Simulation summary

- scheelite-type CaMoO4 in I41/a, Ca on Mo's site: r2SCAN with HSE06 band edges photoluminescence linewidth at room temperature for recombination of a valence-band hole with the defect in charge state -2 0.59 eV
- 4H-SiC in P63mc, Fe on C's site, site 2a at 0 0 0.19: DD-RSH-CAM 300 K emission peak width (FWHM) for capture of a CBM electron by the +2 charge state 0.41 eV
- Ca₃SbBO₃ in P6₃/mmc, #194, Te on the Sb site: r2SCAN with HSE06 band edges photoluminescence linewidth at room temperature for recombination of a valence-band hole with the defect in charge state 0 0.39 eV
- LaSb₃Te₆ in P2₁/m, #11, Te-on-Sb antisite, site 2e at 0.95 0.25 0.69: r2SCAN+rVV10 with HSE06 band edges photoluminescence linewidth at room temperature for recombination of a valence-band hole with the defect in charge state 0 0.24 eV
- OsSbSe in P2₁/c, #14, O on the Se site: r2SCAN with HSE06 band edges (remark: further charges may be stable) photoluminescence linewidth at room temperature for recombination of a valence-band hole with the defect in charge state -2 0.31 eV
- stibioclaudetite (SbAsO3) in P21/c, Sn on Sb's site: r2SCAN+rVV10 with HSE06 band edges 300 K emission peak width (FWHM) for capture of a CBM electron by the 0 charge state 0.56 eV
- zinc hexafluorotitanate (ZnTiF₆) in R3̄, #148, missing F atom: r2SCAN with HSE06 band edges photoluminescence linewidth at room temperature for recombination of a valence-band hole with the defect in charge state 0 0.54 eV
- InAl₇N₈ in Cm, #8, C on the N site, site 2a at 0.28 0 0.67: r2SCAN with HSE06 band edges 300 K emission peak width (FWHM) for capture of a CBM electron by the 0 charge state 0.60 eV
- Ba2Mg(BO3)2 in R-3m, Ba vacancy: r2SCAN with HSE06 band edges (remark: further charges may be stable) 300 K emission peak width (FWHM) for capture of a CBM electron by the -1 charge state 0.74 eV
- Mg2CdZnO4 in I-42m, Li on Mg's site: r2SCAN with HSE06 band edges (remark: further charges may be stable) 300 K emission peak width (FWHM) for capture of a CBM electron by the 0 charge state 0.56 eV
- potassium orthostannate (K₄SnO₄) in P1̄, #2, Cl on the O site, site 2i at 0.13 0.66 0.58: r2SCAN with HSE06 band edges photoluminescence linewidth at room temperature for recombination of a valence-band hole with the defect in charge state 0 0.75 eV
- Cs₂LiScCl₆ in R3̄m, #166, Ba on the Cs site, site 6c at 0 0 0.13: r2SCAN+rVV10 with HSE06 band edges (remark: further charges may be stable) photoluminescence linewidth at room temperature for recombination of a valence-band hole with the defect in charge state 0 0.52 eV
- Ca₂HfO₄ in Pbam, #55, vanadium on the Hf site: r2SCAN with HSE06 band edges 300 K emission peak width (FWHM) for capture of a CBM electron by the +1 charge state 0.74 eV
- ilmenite-type CuVO3 in R-3, Cl on O's site: r2SCAN with HSE06 band edges (remark: further charges may be stable) photoluminescence linewidth at room temperature for recombination of a valence-band hole with the defect in charge state 0 0.27 eV
- InGaAs₂ in I4̄2d, #122, As-on-Ga antisite: r2SCAN+rVV10 with HSE06 band edges (remark: further charges may be stable) 300 K emission peak width (FWHM) for capture of a CBM electron by the +2 charge state 0.23 eV
- ferroelectric LiNbO3 in R3c, Ce on Li's site: HSE06 (remark: further charges may be stable) photoluminescence linewidth at room temperature for recombination of a valence-band hole with the defect in charge state +2 0.65 eV
- MgCd₄S₅ in I4̄, #82, N on the S site, site 8g at 0.1 0.81 0.76: r2SCAN+rVV10 with HSE06 band edges (remark: further charges may be stable) 300 K emission peak width (FWHM) for capture of a CBM electron by the 0 charge state 0.37 eV
- Pb₂SmAl₃O₈ in Pn3̄m, #224, Zr on the Sm site: r2SCAN with HSE06 band edges (remark: further charges may be stable; The perfect crystal gains by a distortion that a defect or a carrier set off in another calculation, so it is probably unstable at 0 K, and these numbers are for the undistorted form) photoluminescence linewidth at room temperature for recombination of a valence-band hole with the defect in charge state 0 0.59 eV
- Mg₂HgZnSe₄ in I4̄2m, #121, Li on the Hg site: r2SCAN+rVV10 with HSE06 band edges (remark: further charges may be stable) 300 K emission peak width (FWHM) for capture of a CBM electron by the 0 charge state 0.44 eV
- La₃GaO₆ in Cmc2₁, #36, Ga self-interstitial: r2SCAN with HSE06 band edges (remark: further charges may be stable) photoluminescence linewidth at room temperature for recombination of a valence-band hole with the defect in charge state +1 0.67 eV
- lithium aluminum nitride (Li₃AlN₂) in Ia3̄, #206, missing Li atom: r2SCAN with HSE06 band edges (remark: further charges may be stable) 300 K emission peak width (FWHM) for capture of a CBM electron by the 0 charge state 0.51 eV
- Mg₂SeS in P3m1, #156, Gd on the Mg site, site 1a at 0 0 0: r2SCAN with HSE06 band edges (remark: further charges may be stable) photoluminescence linewidth at room temperature for recombination of a valence-band hole with the defect in charge state 0 0.37 eV
- Al₂SiTe in I4̄2d, #122, missing Si atom: r2SCAN+rVV10 with HSE06 band edges (remark: further charges may be stable) photoluminescence linewidth at room temperature for recombination of a valence-band hole with the defect in charge state -1 0.36 eV
- titanium dioxide-B, Cl on the O site, site 4i at 0.13 0 0.5: r2SCAN with HSE06 band edges (remark: further charges may be stable) photoluminescence linewidth at room temperature for recombination of a valence-band hole with the defect in charge state 0 0.54 eV